{"formula": "orthorhombic GeClI", "sg": "Pnma, No. 62", "xc": "PBE0-1/3", "calculated band gap [eV]": 4.4}
{"formula": "orthorhombic Sr2ZrO4", "sg": "Pbam, No. 55", "xc": "TASK", "calculated band gap [eV]": 5.2}
{"formula": "tetragonal KBiHf2O6", "sg": "P4mm, No. 99", "xc": "LDA", "calculated band gap [eV]": 3.0}
{"formula": "Al5PAsSb3", "sg": "Imm2", "xc": "DSH", "calculated band gap [eV]": 1.7}
{"formula": "monoclinic La4TeSe3At4", "sg": "Cm, No. 8", "xc": "HSE06+D3(BJ)", "calculated band gap [eV]": 2.7}
{"formula": "rhombohedral ZrS2", "sg": "R-3m, No. 166", "xc": "HISS", "calculated band gap [eV]": 2.0, "measured": "ZrS2 (phase not stated): band gap = 1.7 eV (bulk)"}
{"formula": "orthorhombic La2Ni2ON3", "sg": "Fmmm, No. 69", "xc": "r2SCAN+rVV10", "calculated band gap [eV]": 0.0}
{"formula": "orthorhombic Zr2Zn3Si", "sg": "Pmm2, No. 25", "xc": "HSE12s", "calculated band gap [eV]": 0.0}
{"formula": "monoclinic KLaTi2O6", "sg": "C2/m, No. 12", "xc": "DD-r2SCANH+SOC", "calculated band gap [eV]": 6.5}
{"formula": "tetragonal Na2MgZnSb2", "sg": "P-4m2, No. 115", "xc": "r²SCAN", "calculated band gap [eV]": 0.8}
{"formula": "Mg4ZnO5", "sg": "Immm", "case": "at 8 GPa", "xc": "WC", "calculated band gap [eV]": 3.5}
{"formula": "rhombohedral NaLi2BiCl6", "sg": "R3, No. 146", "case": "on the lattice of NaLi2BiBr6", "xc": "DD-RSH-CAM", "calculated band gap [eV]": 6.7}